First-principles data

[scalar-relativistic LDA] single gas-phase pair of neutral Ni and Cu atoms, spin-polarized (unrestricted), lowest state found (remark: unlike r2SCAN's): net number of unpaired spins (0.9 Å apart) = 1
[scalar-relativistic r2SCAN] single gas-phase pair of neutral Sn and Tl atoms, spin-polarized (unrestricted), lowest state found: net number of unpaired spins (0.4 Å apart) = 1, net number of unpaired spins (0.45 Å apart) = 1, net number of unpaired spins (0.5 Å apart) = 1, net number of unpaired spins (0.7 Å apart) = 1, net number of unpaired spins (0.8 Å apart) = 1, net number of unpaired spins (0.9 Å apart) = 1
[scalar-relativistic MP2] an isolated pair of neutral Mg and Sb atoms, lowest electronic state found, spin-unrestricted (remark: less sure, as one determinant describes the pair poorly; unlike r2SCAN's): net number of unpaired spins (2.4 Å apart) = 3
[scalar-relativistic r2SCAN] single gas-phase pair of neutral Pd and Bi atoms, spin-polarized (unrestricted), lowest state found: net number of unpaired spins (1 Å apart) = 1, net number of unpaired spins (1.1 Å apart) = 1, net number of unpaired spins (1.2 Å apart) = 1, net number of unpaired spins (1.3 Å apart) = 3, net number of unpaired spins (1.4 Å apart) = 3, net number of unpaired spins (1.5 Å apart) = 3
[scalar-relativistic r2SCAN] single gas-phase pair of neutral Kr and Sr atoms, spin-polarized (unrestricted), lowest state found: net number of unpaired spins (2.2 Å apart) = 0.00, net number of unpaired spins (2.4 Å apart) = 0.00, net number of unpaired spins (2.6 Å apart) = 0.00, net number of unpaired spins (2.8 Å apart) = 0.00, net number of unpaired spins (3 Å apart) = 0.00, net number of unpaired spins (3.25 Å apart) = 0.00
[scalar-relativistic r2SCAN] an isolated pair of neutral Mg and Tl atoms, lowest electronic state found, spin-unrestricted: net number of unpaired spins (0.6 Å apart) = 1, net number of unpaired spins (0.7 Å apart) = 1, net number of unpaired spins (0.8 Å apart) = 1, net number of unpaired spins (0.9 Å apart) = 3, net number of unpaired spins (1 Å apart) = 3, net number of unpaired spins (1.1 Å apart) = 3
[scalar-relativistic CCSD(T)] single gas-phase pair of neutral Ru and La atoms, spin-polarized (unrestricted), lowest state found (remark: unlike r2SCAN's): net number of unpaired spins (0.7 Å apart) = 3
[scalar-relativistic LDA] an isolated pair of neutral Ge and Ta atoms, lowest electronic state found, spin-unrestricted (remark: unlike r2SCAN's): net number of unpaired spins (1.6 Å apart) = 1, net number of unpaired spins (1.8 Å apart) = 1, net number of unpaired spins (2 Å apart) = 1, net number of unpaired spins (2.2 Å apart) = 1
[scalar-relativistic MP2] single gas-phase pair of neutral Cr and Co atoms, spin-polarized (unrestricted), lowest state found (remark: less sure, as one determinant describes the pair poorly; unlike r2SCAN's): net number of unpaired spins (1.5 Å apart) = 1, net number of unpaired spins (1.6 Å apart) = 1, net number of unpaired spins (1.8 Å apart) = 5
[scalar-relativistic Hartree-Fock] an isolated pair of neutral Al and Cu atoms, lowest electronic state found, spin-unrestricted (remark: unlike r2SCAN's): net number of unpaired spins (0.8 Å apart) = 4, net number of unpaired spins (1.5 Å apart) = 2, net number of unpaired spins (1.6 Å apart) = 2, net number of unpaired spins (1.8 Å apart) = 2, net number of unpaired spins (2 Å apart) = 2
[scalar-relativistic r2SCAN] an isolated pair of neutral Ti and Bi atoms, lowest electronic state found, spin-unrestricted: net number of unpaired spins (0.7 Å apart) = 1, net number of unpaired spins (0.8 Å apart) = 1, net number of unpaired spins (0.9 Å apart) = 1, net number of unpaired spins (1 Å apart) = 1, net number of unpaired spins (1.1 Å apart) = 1, net number of unpaired spins (1.2 Å apart) = 3
[scalar-relativistic CCSD(T)] isolated neutral Cd–Cd atom pair, spin-polarized (unrestricted), lowest state found (remark: unlike r2SCAN's): net number of unpaired spins (1.5 Å apart) = 0.00